First-principles data

When Pd_{Zn} in zinc-blende ZnS is calculated with HSE06 hybrid DFT, the distance from the Pd atom to its nearest neighbour, S (charge -2) is 2.30 Å and the displacement of the Pd atom from the lattice site (charge -2) is 0.73 Å.